Within r2SCAN+SOC, BaNi3Ge2 (space group P63/mmc) is found to have a density of states within about 0.4 eV of the Fermi level of 0.614 states/eV per atom. Sc4Ni3In (space group C2/m) was studied in HSE06, where its volume equals 17.4 Å³ per atom. Cd2ZnWO6 (space group P21/c) was studied in PBEsol, where its lowest optical phonon at the zone centre (negative if imaginary) equals 51.46 cm⁻¹. Within OFR2, Sc6ON4 (space group C2/m) is found to have a formation energy of -2.19 eV per atom. The (110) surface of CoCr2Se4 (space group C2/m) (10.2 Å film) was studied in r2SCAN, where its work function equals 5.23 eV. Within HSE06, NaAg3ZrSe3S (space group R3m) is found to have a shear modulus (Hill average) of 11.90 GPa, a Young's modulus (Hill average) of 31.43 GPa, an energy of mixing from NaAg3ZrSe4 and NaAg3ZrS4 in the P-43m structure of -1.057 meV/atom, a Poisson's ratio (Hill average) of 0.320, a longitudinal speed of sound in a polycrystal of 3.095 km/s and a transverse speed of sound in a polycrystal of 1.591 km/s. Sc2MnRh3 (space group P-3m1) was studied in r2SCAN, where its density of states within about 0.2 eV of the Fermi level equals 0.264 states/eV per atom, its spin polarisation near the Fermi level equals 4.70 %, its shear modulus (Hill average) equals 71.84 GPa, its Young's modulus (Hill average) equals 187.0 GPa, its elastic constant C11 equals 252.7 GPa and its elastic constant C12 equals 111.7 GPa. The neutral Rh_Ta defect (next to 8 Rh and 4 Ta) in Ta3IrRh2 (space group P4/mmm) (24-atom cell) was studied in r2SCAN+SOC, where its density of states within about 0.4 eV of the Fermi level equals 0.725 states/eV per atom. Within LDA, the (11-20) CaYSeS surface (space group R3m) (9.9 Å film) is found to have a density of states within about 0.2 eV of the Fermi level of 0.531 states/eV per atom. The neutral Sb_As defect (site 2 of 3) in In6P2As3Sb (space group P1) (24-atom cell, from the pure elements) was studied in r2SCAN+SOC (remark: doubtful: it includes the strain energy of another functional's geometry), where its formation energy equals 0.51 eV. Within MACE-MPA-0 (machine-learned potential), InGaTe (space group P3m1) is found to have a shear modulus (Hill average) of 17.99 GPa, a Young's modulus (Hill average) of 43.87 GPa, an elastic constant C11 of 48.90 GPa, an elastic constant C12 of 7.94 GPa, an elastic constant C13 of 19.47 GPa and an elastic constant C33 of 43.34 GPa. the (010) Y6Rh5Pd surface (space group Cmmm) (14.4 Å film) was studied in r2SCAN, where its calculated band gap equals 0.00 eV. Within MACE-MPA-0 (machine-learned potential), ordered HfAl2.5Ga0.5 (space group C222) is found to have a transverse speed of sound in a polycrystal of 3.566 km/s and an elastic Debye temperature of 457.1 K. Within r2SCAN+D3(BJ), ordered Hf0.5Zr0.5SnSe4 (space group P-1) is found to have a formation energy of -0.94 eV per atom. The neutral V_Au defect in Ba2AgAuSb2 (space group P-6m2) (24-atom cell, from the pure elements) was studied in PBEsol, where its formation energy equals 0.99 eV. VSnS2Se2 (space group Cm) was studied in LDA, where its density of states within about 0.4 eV of the Fermi level equals 0.574 states/eV per atom, its spin polarisation near the Fermi level equals 49.63 % and its largest spin moment on one atom equals 1.080 μB. The neutral V_Pd defect in MnFe5Pd2 (space group Pmmm) (32-atom cell, from the pure elements) was studied in MACE-MPA-0 (machine-learned potential), where its formation energy equals 1.65 eV. A (010) slab of RuCuO4 (about 9 Å thick ({100} on the underlying tetragonal axes), with N for the outermost O) was studied in r2SCAN, where its density of states within about 0.2 eV of the Fermi level equals 0.322 states/eV per atom. The Ti_Zr defect in ordered Hf0.5Zr0.5Ir3 (space group P4/mmm) (1 in 4) was studied in OFR2, where its density of states within about 0.4 eV of the Fermi level equals 0.750 states/eV per atom. The Mo_V defect in Nb2VAu2 (space group I4/mmm) (1 in 5) was studied in HISS, where its density of states within about 0.4 eV of the Fermi level equals 0.477 states/eV per atom. Within PBEsol, the (010) surface of Bi3SbTe2 (space group C2/c) (7.0 Å film) is found to have a surface energy of 0.41 J/m². A two-dimensional (2D) nanosheet of Sb6S4Se2Te3 was studied in PBEsol, where its lattice constant a equals 4.021 Å, its lattice constant b equals 10.63 Å and its height between the outermost atoms equals 7.117 Å. the (110) NiAlS2 surface (space group I-42d) (7.3 Å film) was studied in PBEsol, where its surface energy equals 0.56 J/m². The Fe_Pt defect (next to 8 Co, 2 Nb and 2 Ti) in Ti2NbCo6Pt3 (space group Pm) (1 in 6) was studied in PBEsol, where its density of states within about 0.4 eV of the Fermi level equals 0.963 states/eV per atom, its spin polarisation near the Fermi level equals -7.66 %, its net spin moment of the cell equals 2.994 μB and its largest spin moment on one atom equals 1.514 μB. Within HSEsol, a sheet of RhSb3S8 (space group R-3m) (2 layers) is found to have a calculated band gap of 0.00 eV. FeTi2O5 (space group Cmcm) was studied in r2SCAN, where its largest spin moment on one atom equals 3.545 μB. the (0001) CoCu6 surface (space group R-3m) (14.4 Å film) was studied in PET-OMat-S (machine-learned potential), where its surface energy equals 1.41 J/m². Within PBEsol, the Ge_Ru defect in rutile-type RuO2 (1 in 8) is found to have a density of states within about 0.4 eV of the Fermi level of 0.657 states/eV per atom. A neutral Sn-on-Zn antisite in ZnSnO3 (space group Pnc2) (40-atom cell) was studied in HSE06, where its calculated widest gap near the Fermi level equals 2.089 eV and its calculated gap between filled and empty levels equals 0.000 eV. Measurements on ZnSnO3 (phase not stated) find a band gap of 3.5 eV (1e+20 carriers per cm³). In substituting for Mg in Mg3Rh3Ge (space group R-3m) (1 in 12) was studied in r2SCAN, where its density of states within about 0.4 eV of the Fermi level equals 0.248 states/eV per atom. Within vdW-DF3-opt2, In substituting for Ge in BeAg2GeS4 (space group I-4) (1 in 4) (remark: doubtful: it includes the strain energy of another functional's geometry) is found to have a substitution energy of 0.28 eV. MgZrGa2 (space group P4/mmm) was studied in r2SCAN+D3(BJ)-ATM, where its density of states within about 0.4 eV of the Fermi level equals 0.290 states/eV per atom.